Calculated properties

Compound & Space group & System & Method & Remark & Result \\
\hline
w-aluminium nitride & - & complex formed by nitrogen-site carbon and aluminum-site titanium, charge +1, spin 1/2, about C3v symmetry, nucleus: Ti with 3 N at 1.92 Å and 1 C at 1.97 Å, part of the defect, 1.97 Å from the atom with the most spin & PBEsol on HSE06 geometries & - & net spin within the atom's Voronoi cell 0.177 electrons \\
the reaction (CH3)3CNH2* → CH3C(CH2)(CH3)NH2* + H* on Ru(0001) precovered with 1.9 (MeCp) per nm² & - & 1.59 nm² cell & harmonic transition-state theory on rev-vdW-DF2 & this method missed its lab check on clean surfaces' barriers; may be too fast, as any rise to the separated fragments isn't counted & log10 of the forward rate constant in s⁻¹ at 200 °C 6.1; log10 of the forward rate constant in s⁻¹ at 300 °C 7.2; log10 of the forward rate constant in s⁻¹ at 400 °C 8.0 \\
amorphous In-Zn mixed oxide with a molar In-to-Zn ratio of 5:1 & - & In atom (bonded to 6 O; to 5 O without the defect; 3.50 Å from the defect) at interstitial H (charge -1; as a hydroxyl; nearest metals Zn at 2.2 Å, In at 2.4 Å, In at 2.5 Å, In at 2.7 Å and In at 3.1 Å) & HSE06 on r2SCAN geometries & such values missed their lab check, which had only other elements; a learned potential made the glass; the structure isn't a minimum in HSE06; it may ionize in a larger cell; metals trap two of the electrons, and in HSE06 such forms are almost never as stable as charge +1; includes a lasting rearrangement of the glass & ¹¹⁵In quadrupolar coupling constant C_Q -265 MHz \\
Bi-doped ZnO (P63mc, 2.78% of Zn sites substituted, 1.2×10²¹ cm⁻³) & - & periodic neutral impurities, r2SCAN lattice of the undoped host, spin-orbit coupling neglected & LAK on r2SCAN geometries & not checked against measurements & penetration of the Fermi level into the conduction band of the impurity-free host with as many electrons in a uniform positive background 1.185 eV \\
4H-carborundum & - & complex formed by silicon-site magnesium and a carbon self-interstitial, Si site with quasi-cubic stacking, spin magnetic moments of 1 μB in the +1 charge state and 0 μB in the 0 charge state, with the 0 state in a metastable atomic configuration & HSE06 & it has rearranged away from the named sites; such values missed their lab check & relaxation energy in charge state +1, from the equilibrium geometry of charge state 0 0.75 eV; S (q = +1, from the q = 0 geometry) 14; energy of the effective phonon mode at charge +1, 1D configuration coordinate for the +1/0 transition 50 meV; relaxation energy in charge state 0, from the equilibrium geometry of charge state +1 0.65 eV; S (q = 0, from the q = +1 geometry) 12; energy of the effective phonon mode at charge 0, 1D configuration coordinate for the +1/0 transition 50 meV \\
amorphous hydrogenated silicon carbide (a-SiC:H) containing 42 at.% hydrogen (Si₄₀C₄₄H₆₀ model) & - & reaction Si-Si + H2S → Si-SH + H-Si of one molecule with one Si-Si bond, at one 2.39 Å bond picked for a low product, with the attacked Si bonded to 2 C and 2 Si, and the leaving Si to 1 H, 2 C and 1 Si at angles of 98°, 116° and 116° to the bond & PBE0-D3(BJ) on r2SCAN+rVV10 geometries & not checked against measurements; the glass is a bond-switching model & energy of the molecular precursor state relative to the gas-phase molecule plus the empty glass 0.09 eV \\
clean β-Si₃N₄(0001) slab & - & Cl atom (in Cl4Si2; bonded to Si) of reacted Si2Cl6 (split into Cl4Si2 (on N and Si) and 2 × Cl (on Si)), at a coverage of 0.67/nm² & r2SCAN+rVV10 & the surface is metastable, as it has a lower form; other products may be lower & chlorine–silicon bond length 2.05 Å; height above the topmost non-hydrogen atom of the adsorbate-free surface 3.2 Å \\
α-quartz SiO₂(0001) with 9.7 Q2 silanols (OH groups) per nm² & - & etch step (*O)2Si(OH)2 + HCl(g) + H2O(g) → (*O)2SiCl(OH) + H2O(g) + H2O(g) (HCl replacing OH, with H2O as the proton's relay), A = 1.44 nm² per surface cell & ωB97M-V//r2SCAN+rVV10 with a CCSD(T) cluster correction & not checked against measurements & overall reaction energy, separated reactants to separated products 0.52 eV; energy of reaction from the isolated reactants to the adsorbed products, without desorption -0.14 eV; total desorption energy of both gaseous products 0.66 eV \\
clean (2×2) adatom-reconstructed Si(111) surface, with rest atoms, after uptake of 7.8 Br atoms/nm² & - & reaction HBr(g) → Br(surface) + 1/2 H2(g), A = 1.53 nm² per surface cell & HSE06//r2SCAN+rVV10 & r2SCAN+rVV10 missed its lab check on metals; a rebuilt layer, which a real surface needn't reach & cumulative average reaction energy up to this coverage, starting from zero -1.58 eV \\
Ge(100)-(2×1):H with one H per dimer atom & - & etch step (*Ge)2(*GeH)Ge(OCH3) + HCl(g) → (*Ge)2GeCl(OCH3) + *GeH2 (HCl breaking the Ge-Ge dimer bond), 1.28 nm² slab model & RPBE//r2SCAN+rVV10 & not checked against measurements; a proton is already shared or passed in the adsorbed state & adsorption energy of the pre-reaction complex (negative if exothermic) 0.03 eV \\
wet-etch step in which aqueous H₃PO₄ breaks the In-O bond of In(OH)₂(H₂O)-OGa(OH)₂(H₂O) (cluster model of an IGZO- or ITO-type oxide of In, Ga, Zn or Sn) & - & 3 added explicit waters, c(etchant) = 1 mol/L, via initial addition of the new group to the metal & r2SCAN-D4/SMD//B3LYP-D4 & this method missed its lab check; the change with temperature is unreliable; the metal has fewer neighbors than in many solids, so may react far more easily than its film; the metal may hold too few waters; ωB97M-V's barriers on metals are below measured ones; forms with a further bridge, which can be much lower, were left out & log10 of the pseudo-first-order Eyring rate constant per bond in s⁻¹ at 80 °C and 1 mol/L etchant 7.0 \\
amorphous Ga-Zn mixed oxide with a molar Ga-to-Zn ratio of 5:1 & - & O atom (bonded to 2 Ga and 1 Zn; 1.92 Å from the defect) at interstitial H (charge +1; as a hydroxyl; nearest metals Ga at 2.4 Å, Ga at 2.4 Å, Ga at 2.8 Å, Zn at 2.9 Å and Ga at 3.0 Å) & r²SCAN & not checked against measurements; a learned potential made the glass; without the cell's charged background, about 0.2 eV higher per unit of positive charge; with the core hole its sign may differ & ΔE_B(O 1s, initial state) with respect to the pristine-film O average 0.33 eV; O 1s binding energy shift in the initial-state approximation, relative to the same atom without the defect 0.38 eV \\
HfO₂(1̄11) (monoclinic, clean surface) & - & surface O atom (bonded to 2 Hf, and to Zr of the adsorbate; level with the adsorbate-free surface's top heavy atom) beside the adsorbed product of the step Zr(NMe2)4 → Zr(NMe2)3* + NMe2*, at a coverage of 0.76/nm² & HSE06 ΔSCF on r2SCAN+rVV10 geometries & its lab check passed, but had no case like this; the product may have lower forms & O 1s core ionization energy (relative to the vacuum level of the surface with no adsorbate, calibrated using one experimental peak) 535.33 eV; XPS chemical shift of O 1s from the substrate component -0.16 eV \\
Ge-O bond breaking by H₃PO₄(aq) in GeO₂ modeled as a Ge(OGeH₃)(OH)₂-OGeH₃ cluster & - & 3 extra explicit H2O, [etchant] = 1 M, associative pathway & ωB97M-V/C-PCM//B3LYP-D4 & this method missed its lab check; the change with temperature is unreliable & log10 of the pseudo-first-order Eyring rate constant per bond in s⁻¹ at 80 °C and 1 mol/L etchant 7.3; log10 of the pseudo-first-order Eyring rate constant per bond in s⁻¹ at 160 °C and 1 mol/L etchant 6.2 \\
monoclinic gallia & - & gallium-site titanium, Ga sublattice position coordinated by 6 O atoms, mean separation 2.00 Å, total spin magnetization 0 μB (charge state +1), 1 μB (charge state 0) & HISS & such values missed their lab check & relaxation energy in charge state +1, from the equilibrium geometry of charge state 0 1.17 eV; S (q = +1, from the q = 0 geometry) 19; energy of the effective phonon mode at charge +1, 1D configuration coordinate for the +1/0 transition 57 meV; relaxation energy in charge state 0, from the equilibrium geometry of charge state +1 1.21 eV; S (q = 0, from the q = +1 geometry) 21; energy of the effective phonon mode at charge 0, 1D configuration coordinate for the +1/0 transition 54 meV \\
OsAl & Pm-3m & free-standing 1.12 nm thick (111) film, 13 atomic layers, both faces Al-terminated, 300 K, current along [10-1], by projection on atomic spheres & r²SCAN & - & layer-resolved ballistic conductance fraction (layer 7 from the top, Al plane) 0.2 % \\
initially bare NiSi(010), in the setting Pnma, whose b is the shortest axis, after adsorbing 10.6 N per nm² & - & reaction NH3(g) → N(surface) + 3/2 H2(g), 1.13 nm² cell & RPBE//r2SCAN+rVV10 & not checked against measurements; a rebuilt layer, which a real surface needn't reach; the starting surface has a lower form & cumulative average reaction energy up to this coverage, starting from zero 0.52 eV \\
HCO* → CH* + O* on the Si/Ti-terminated C54-TiSi₂(131) surface (lattice parameters a < b < c) & - & - & RPBE//rev-vdW-DF2 & - & reaction barrier measured from the adsorbed reactant 1.00 eV \\
amorphous In2O3 & - & O atom (bonded to 3 In; 3.13 Å from the defect) at interstitial H (charge +1; as a hydroxyl; nearest metals In at 2.6 Å, In at 2.7 Å, In at 3.1 Å, In at 3.3 Å and In at 3.4 Å) & HSE06 on r2SCAN geometries & such values missed their lab check; a learned potential made the glass; includes a lasting rearrangement of the glass & ¹⁷O C_Q 4.07 MHz \\
zeta-niobia & - & oxygen-site nitrogen, 8f site, 2-fold Nb coordination, ⟨d⟩ = 1.94 Å & r²SCAN & this charge state isn't settled & QTAIM charge of the N atom with the defect in the +7 charge state 0.95 e; QTAIM charge of the N atom with the defect in the +5 charge state 0.61 e; QTAIM charge of the N atom with the defect in the +2 charge state -0.34 e; QTAIM charge of the N atom with the defect in the -1 charge state -1.22 e \\
Mo3Al & Pm-3n & Ag migration by the vacancy mechanism, on Mo's site, paired with a vacancy of Mo & r²SCAN & not checked against measurements & impurity–vacancy binding energy (positive if attractive) 1.35 eV \\
wurtzite AlN with Zn on 25% of the cation sites and Mo on 8.33% of the cation sites & - & stress-free, one quasi-random Al32Zn12Mo4N48 cell & PBEsol & the same calculation in HSE06 missed its lab check; an electronic state is unsure; a structure has almost no gap, so the k-mesh may be too coarse & theoretical energy gap (counting any defect levels) 0.01 eV \\
As-vacancy defect close to the Al₂O₃-on-InAs(001) interface (InAs termination: In) & - & 8.2 Å into the InAs from interface 2, the lower cation-terminated (001) face of InAs against Al2O3, at a site bonded to 4 In, Fermi level at the VBM of InAs, against grey As & r²SCAN & one site in one model; not checked against measurements & E^f (q = +3) 2.81 eV; E^f (q = +2) 2.85 eV; E^f (q = +1) 2.35 eV; E^f (q = 0) 2.83 eV; E^f (q = -1) 3.14 eV \\
cleavage of CH₃OH* into CH₂OH* and H* on Al/Cu-terminated η2-CuAl(001) (setting with b shortest and a longest) & - & - & r2SCAN+rVV10//rev-vdW-DF2 & the same calculation in rev-vdW-DF2 missed its lab check & reaction barrier measured from the adsorbed reactant 1.60 eV; energy of the activated complex relative to the reactant in the gas phase 0.51 eV \\